formula, case, functional, remark, "ΔV_vac relative to the unmodified surface, referenced to the bulk-like potential in the slab interior [eV]"
"GaN(0001), with OH on three in four of the top Ga atoms and H2O on the rest, after replacing 8.6 OH per nm² by Cl", 1.05 nm² cell, rev-vdW-DF2//r2SCAN+rVV10, "a rebuilt layer, which a real surface needn't reach; the polar slab has an unscreened field; the starting surface has a lower form", 1.06
"initially bare α-quartz SiO2(0001), closed by siloxane bridges, after adsorbing 0.7 HCl per nm²", 1.44 nm² cell, r2SCAN+rVV10, "a rebuilt layer, which a real surface needn't reach", -0.13
clean p(2×2)-reconstructed Si(100) surface with asymmetric (buckled) dimers after uptake of 5.1 Br atoms/nm², lateral cell area of 1.18 nm², r2SCAN+rVV10, this method missed its lab check on level shifts, 0.40
pristine monoclinic ZrO2(-111) slab after swapping 6.8 O atoms per nm² for 2 F atoms each, lateral cell area of 1.33 nm², RPBE//r2SCAN+rVV10, -, 2.11